Simulation summary

r2SCAN+rVV10 with HSE06 band edges gives Pd(001) bonded to Li2SiO3(100) (lithium metasilicate type) an electron barrier of 3.64 eV. r2SCAN with HSE06 band edges gives a ScIn3/GaN(10-10) Schottky contact (remark: this method failed its lab check) an electron barrier of 0.53 eV and a hole barrier of 2.63 eV. r2SCAN+rVV10 with HSE06 band edges predicts that Mo(110)/hexagonal MoS2(0001) (remark: this method failed a lab check: a barrier's change between two metals on one substrate) has an electron barrier of 0.65 eV and a hole barrier of 0.79 eV. r2SCAN with hybrid band edges predicts that the interface between a-Hf0.8Y0.2O1.38N0.35 and GaN (remark: a learned potential made the glass; this method failed a lab check: barrier for electrons) has an electron barrier of 1.433 eV. r2SCAN+rVV10 with HSE06 band edges predicts that NiMnSb(110)/TiCoSb(110) (remark: this method failed a lab check: a barrier's change between two metals on one substrate) has an electron barrier of 0.65 eV and a hole barrier of 0.75 eV. r2SCAN with HSE06 band edges predicts that a TaAl3/6H-SiC(000-1) Schottky contact (remark: this method failed its lab check) has an electron barrier of 1.93 eV and a hole barrier of 0.98 eV. r2SCAN+rVV10 with HSE06 band edges predicts that HfC(100)/BeS(100) (remark: this method failed a lab check: a barrier's change between two metals on one substrate) has an electron barrier of 2.75 eV and a hole barrier of 1.33 eV. r2SCAN with HSE06 band edges gives a Ta2B/AlGaN2(000-1) Schottky contact (remark: this method failed its lab check) an electron barrier of 0.88 eV and a hole barrier of 3.30 eV.